DFT results

We ran PET-OMat-S (machine-learned potential) on ZnCuFeMo in #99 and found that its lowest optical phonon at the zone centre (negative if imaginary) is 122.4 cm⁻¹.

When Co₃La₇ in #186 is calculated with GGA-PBE, the lowest optical phonon at the zone centre (negative if imaginary) is 24.47 cm⁻¹.

When β-AuTi₃ in #223 ((001)-plane biaxial strain: +0.8%) is calculated with GGA-PBEsol, the lowest optical phonon at the zone centre (negative if imaginary) is 105.0 cm⁻¹.

When WMoN2 in P3m1 (+2.25% uniaxial strain along [0001], other dimensions held) is calculated with MACE-MPA-0 (machine-learned potential), the lowest optical phonon at the zone centre (negative if imaginary) is 83.50 cm⁻¹.

When ZrPtSe4 in P2/m (+2.25% shear strain between [001] and [010]) is calculated with SevenNet-0+D3(BJ) (machine-learned potential), the lowest optical phonon at the zone centre (negative if imaginary) is -27.21 cm⁻¹.

When Si3Sn in P-4m2 is calculated with GGA-PBE, the lowest optical phonon at the zone centre (negative if imaginary) is 97.94 cm⁻¹.

We ran rigid-ion Morse (force field) on LiNbO3-type SnMgO₃ and found that its lowest optical phonon at the zone centre (negative if imaginary) is 185.8 cm⁻¹.

When ZnHgSTe in #160 is calculated with revPBE+D3(BJ), the lowest optical phonon at the zone centre (negative if imaginary) is 28.00 cm⁻¹.

We ran LDA on CuPt-ordered InGaSb2 in R3m (-2% biaxial strain in the (0001) plane) and found that its lowest optical phonon at the zone centre (negative if imaginary) is 34.34 cm⁻¹.

When a 2D form of MoS₂ (-1% uniaxial strain along the shortest lattice vector) is calculated with GGA-PBE, the lowest optical phonon at the zone centre (negative if imaginary) is 276.6 cm⁻¹.

When Sc2GeSiO7 in Cm is calculated with SevenNet-l3i5 (machine-learned potential), the lowest optical phonon at the zone centre (negative if imaginary) is 89.43 cm⁻¹.

When marcasite-type NiSb₂ is calculated with rev-vdW-DF2, the lowest optical phonon at the zone centre (negative if imaginary) is 78.06 cm⁻¹.

We ran r²SCAN on MgHgS2 in R3m (+1.5% biaxial strain in the (0001) plane) and found that its lowest optical phonon at the zone centre (negative if imaginary) is 45.10 cm⁻¹.

When SrK₂H₂Cl₂ in #123 (pressurized to 4 GPa) is calculated with PET-OMAD-S+D3(BJ) (machine-learned potential), the lowest optical phonon at the zone centre (negative if imaginary) is -439.4 cm⁻¹.

When B₄AsN₃ in #215 is calculated with LDA, the lowest optical phonon at the zone centre (negative if imaginary) is 379.4 cm⁻¹.

We ran GGA-PBEsol on NaTl-type ZnLi in #227 and found that its lowest optical phonon at the zone centre (negative if imaginary) is 150.2 cm⁻¹.

We ran PET-OMat-S+D3(BJ) (machine-learned potential) on a 2D form of GaSe and found that its lowest optical phonon at the zone centre (negative if imaginary) is 50.58 cm⁻¹.

When wurtzite MgTe is calculated with PBE+D3, the lowest optical phonon at the zone centre (negative if imaginary) is 36.63 cm⁻¹, the mean electronic relative permittivity is 5.490, the long-wavelength refractive index (mean over directions) is 2.343 and the birefringence (extraordinary less ordinary index) is 0.026.

When ZrS2 in P-3m1 (-1.5% biaxial strain in the (0001) plane, other dimensions held) is calculated with PBE+D3(BJ), the lowest optical phonon at the zone centre (negative if imaginary) is 159.2 cm⁻¹ and the mean electronic relative permittivity is 10.89. When unstrained ZrS2 (CdI2 type, P-3m1) is measured, the electronic permittivity is 9.23 (in the basal plane, 298 K, infrared reflectance).

When Cd₂SeTe in #160 ((0001)-plane biaxial strain: +2%) is calculated with PET-MAD-S 1.6+D3(BJ) (machine-learned potential), the lowest optical phonon at the zone centre (negative if imaginary) is 29.19 cm⁻¹.

We ran GGA-PBEsol on Sn₂SSe in #25 and found that its lowest optical phonon at the zone centre (negative if imaginary) is -53.84 cm⁻¹.

We ran GGA-PBE on alpha-quartz BeF₂ in #152 and found that its lowest optical phonon at the zone centre (negative if imaginary) is 79.14 cm⁻¹, its mean electronic relative permittivity is 1.774, its long-wavelength refractive index (mean over directions) is 1.332 and its birefringence (extraordinary less ordinary index) is 0.003. Experiment gives BeF2 (amorphous) a refractive index of 1.275 (visible light, printed wavelength doubtful).

When Al₂LuLaO₆ in #155 is calculated with MACE-MPA-0 (machine-learned potential), the lowest optical phonon at the zone centre (negative if imaginary) is -109.5 cm⁻¹.

We ran LDA on SnF₂ in #225 (with the lattice vectors of PbF₂) and found that its lowest optical phonon at the zone centre (negative if imaginary) is -60.05 cm⁻¹, its mean electronic relative permittivity is 3.853, its long-wavelength refractive index (mean over directions) is 1.963 and its birefringence (extraordinary less ordinary index) is 0.000.

We ran PET-OMat-S (machine-learned potential) on HfSiC₂ in #156 and found that its lowest optical phonon at the zone centre (negative if imaginary) is 38.15 cm⁻¹.

We ran EAM (force field) on Pt₂CoFe in #225 (remark: not the ground state) and found that its lowest optical phonon at the zone centre (negative if imaginary) is 129.3 cm⁻¹.

We ran LDA on a sheet of SnS and found that its lowest optical phonon at the zone centre (negative if imaginary) is 50.34 cm⁻¹.

When BiFeZr₂Te₂ in #115 is calculated with MACE-MPA-0 (machine-learned potential), the lowest optical phonon at the zone centre (negative if imaginary) is -40.45 cm⁻¹.

We ran MACE-MPA-0 (machine-learned potential) on LaYCu2Sb4 in P4mm and found that its lowest optical phonon at the zone centre (negative if imaginary) is 16.93 cm⁻¹.

When HfMoZrWO8 in P2 is calculated with CHGNet 0.3.0 (machine-learned potential), the lowest optical phonon at the zone centre (negative if imaginary) is -152.1 cm⁻¹.

When CuAu-ordered Ga₂PAs (under uniaxial strain of +1% in the [001] direction, other dimensions fixed) is calculated with GGA-PBEsol, the lowest optical phonon at the zone centre (negative if imaginary) is 86.52 cm⁻¹.

We ran r²SCAN on CuAu-I AlGaAs₂ and found that its lowest optical phonon at the zone centre (negative if imaginary) is 93.83 cm⁻¹.